First-principles data

crystal; space group; system; functional; remark; result
Sr2RuMnO6; P4/mbm, #127; -; r2SCAN; doubtful: the cells may be in different spin or electronic states, so their differences needn't come from the stated change; energy relative to the I4/m order -60.94 meV/atom
NbRuFeIn; F-43m; +1.5% biaxial strain in the (001) plane; PBEsol; -; volume 15 Å³/atom
MgZnSe2; P3m1, #156; ε_[0001] = +4.5%, uniaxial; vdW-DF-C09; -; hole mass (harmonic mean over directions) 0.375 m_e
AlNbO4; Cmcm; -; PBEsol; -; elastic Debye temperature 500.5 K
C4H5N3O2; P1, #1; ε_[100] = +1.5%, uniaxial; HSE06+D3; doubtful; mean electron effective mass 2.61 m_e
Mn7Pd9; I4/mmm, #139; -1.2% equibiaxial strain in (110); PBEsol; not the ground state; "lattice constant a 8.148 Å; lattice constant c 6.858 Å; density 9.795 g/cm³; mean distance to the nearest neighbour 2.604 Å; shortest distance from Pd to its first shell of neighbours 2.577 Å; longest distance from Pd to its first shell of neighbours 3.200 Å"
Co3Pt2PdNi2; Pmmm, #47; ε_[001] = +2.4%, uniaxial; EAM (force field); -; "energy relative to the unstrained cell 2.039 meV/atom; uniaxial stress, positive in tension 2.286 GPa"
YSeCl; Pmmn, #59; -; rev-vdW-DF2; -; volume 28 Å³/atom
TaMoAsP; Imm2, #44; -; PET-OMat-S (machine-learned potential); -; bulk modulus 189 GPa
Zn4Sn2SeTe5; P3m1, #156; -; PBEsol; -; density of states within about 0.4 eV of the Fermi level 0.250 states/eV per atom
CePdAs2; P4/nmm; -; PET-OMat-S (machine-learned potential); -; "shear modulus (Hill average) 48.91 GPa; Young's modulus (Hill average) 125.2 GPa; elastic constant C11 157.5 GPa; elastic constant C12 65.85 GPa; elastic constant C13 68.01 GPa; elastic constant C33 136.5 GPa"
VCo7; P-6m2; -; optB86b-vdW; doubtful: it includes the strain energy of another functional's geometry; formation energy -0.1 eV/atom
Sn4TiSSe9; P3m1; -; r2SCAN+rVV10; without LO-TO splitting; highest zone-center phonon frequency 295 cm-1
Sr4SeTe3; Cmmm, #65; ε_[100] = -1.2%, uniaxial; HSE06; -; "longest distance from Te to its first shell of neighbours 3.373 Å; mean transverse strain 0.334 %"
PtS2O8; C2/m; -; HSE06; -; calculated band gap 3.5 eV
Al3B5N5P3; P3m1, #156; -; LDA; -; calculated band gap 0.0 eV